Relaxed structures from a DFT study of N on O's site next to Y on Hf's site in HfO2 (P21/c); on the O site with 4 Hf at a mean 2.20 Å

They can include metastable forms, forms that only their symmetry keeps from distorting, and reference structures, such as a clean host or a free molecule. Many lattices were held, and may come from another functional. Learned potentials proposed many of the starting structures, and made any amorphous part.

A supercell with the defect (47 Hf, 1 N, 95 O and 1 Y atoms, charge -1, net moment 1 μB), relaxed in HSE06:
144
Lattice="-4.2489 10.3633 -5.2169 4.2489 10.3633 5.2169 11.0918 -5.1816 -5.2374" pbc="T T T"
Hf 7.752 5.455 -8.906
O 6.158 6.525 -7.923
O 6.647 3.844 -7.699
O 6.648 9.025 -7.734
O 8.476 0.874 -7.048
O 3.36 6.049 -7.032
O 8.488 6.063 -7.012
O 8.465 11.204 -7.039
Hf 5.085 4.964 -6.751
Hf 5.081 10.148 -6.764
Hf 7.302 2.375 -6.317
Hf 2.189 7.557 -6.309
Hf 7.294 7.561 -6.305
O -1.157 8.597 -6.061
O 9.023 -1.718 -6.04
O 3.911 3.455 -6.033
O 9.015 3.462 -6.039
O 3.913 8.634 -6.039
O 9.017 8.639 -6.037
O 10.844 1.264 -5.356
O 10.855 6.433 -5.352
O 10.915 -3.843 -5.269
O 5.733 1.262 -5.342
O 0.63 6.429 -5.336
O 5.727 6.434 -5.332
O 0.635 11.618 -5.337
O 5.718 11.61 -5.344
O 10.852 11.569 -5.348
O 6.213 3.927 -5.107
O 1.113 9.109 -5.108
O 6.214 9.103 -5.123
O 8.042 1.723 -4.426
O 2.928 6.912 -4.417
O 8.024 6.913 -4.419
O -2.127 12.094 -4.413
O 2.929 12.097 -4.415
O 8.01 12.058 -4.409
Hf 9.772 -2.37 -4.153
Hf 9.765 2.805 -4.154
Hf 9.754 7.988 -4.151
Hf 4.657 13.168 -4.151
Hf 4.648 2.807 -4.144
Hf -0.47 7.993 -4.147
Hf 4.647 7.986 -4.147
Hf -0.438 13.177 -4.134
Hf 9.741 13.155 -4.138
Hf 6.868 0.22 -3.703
Hf 11.992 0.219 -3.715
Hf 1.755 5.4 -3.695
Hf 6.869 5.395 -3.699
Hf 11.976 5.403 -3.73
Hf 1.762 10.579 -3.697
Hf 6.858 10.566 -3.701
Hf 11.982 10.578 -3.722
Hf 6.876 15.764 -3.707
O 8.585 -0.861 -3.43
O 3.481 4.322 -3.426
O 8.582 4.309 -3.43
O -1.62 9.506 -3.409
O 3.49 9.51 -3.438
O 8.584 9.491 -3.42
O 3.493 14.685 -3.438
O 8.586 14.677 -3.419
O 10.336 6.523 -2.755
O 5.309 1.34 -2.73
O 10.415 1.327 -2.746
O 0.19 6.531 -2.728
O 5.302 6.518 -2.73
O 0.203 11.702 -2.72
O 5.303 11.696 -2.732
O 10.416 11.684 -2.731
O 5.308 16.881 -2.732
O 5.794 -1.337 -2.505
O 5.782 3.847 -2.503
O 10.89 3.84 -2.522
O 0.678 3.885 -2.491
O 0.684 9.034 -2.503
O 5.784 9.018 -2.514
O 10.896 9.033 -2.517
O 0.682 14.208 -2.5
O 5.792 14.206 -2.51
O 12.605 6.092 -1.88
O 2.508 0.857 -1.796
O 7.609 0.865 -1.812
O 2.498 6.046 -1.815
O 7.596 6.032 -1.802
O 2.5 11.218 -1.805
O 7.603 11.219 -1.806
O 2.505 16.38 -1.814
Hf 4.221 -0.219 -1.532
Hf -0.897 4.973 -1.526
Hf 4.224 4.975 -1.536
Hf 9.337 4.97 -1.548
Hf -0.891 10.141 -1.526
Hf 4.221 10.144 -1.536
Hf 9.327 10.151 -1.539
Hf -0.894 15.321 -1.526
Hf 4.225 15.327 -1.541
Hf 1.349 2.391 -1.082
Hf 6.444 2.378 -1.091
Hf 11.558 2.363 -1.09
Hf 1.329 7.558 -1.091
Hf 6.439 7.557 -1.092
Hf 11.53 7.57 -1.105
Hf 1.334 12.736 -1.083
Hf 6.44 12.734 -1.092
Hf 1.322 17.916 -1.117
O 13.26 3.362 -0.783
O 3.066 3.466 -0.813
O 8.167 3.45 -0.823
O 3.068 8.61 -0.849
O 8.164 8.628 -0.822
O 3.061 13.812 -0.828
O 4.881 6.435 -0.121
O 9.981 6.442 -0.122
O 4.876 11.617 -0.131
O 5.37 3.93 0.104
O 10.468 3.93 0.097
O 0.245 3.951 0.11
O 0.225 9.098 0.094
O 5.359 9.115 0.08
O 10.455 9.121 0.103
O 0.246 14.266 0.113
O 5.361 14.287 0.105
N 0.356 19.4 0.215
O 2.07 6.892 0.788
O 7.175 6.92 0.807
O 12.303 6.898 0.779
O 2.077 12.095 0.794
O 7.184 12.091 0.794
O 2.064 17.272 0.798
Hf 3.789 7.999 1.071
Hf 8.898 7.993 1.075
Hf 3.796 13.18 1.073
Hf 6.013 5.398 1.52
Hf 6.01 10.576 1.519
O 2.576 9.48 1.693
O 2.619 4.309 1.797
O 7.755 9.522 1.779
O 2.619 14.685 1.795
O 4.429 6.498 2.488
O 4.521 11.776 2.461
O 4.99 8.982 2.653
Y 3.337 10.198 3.689
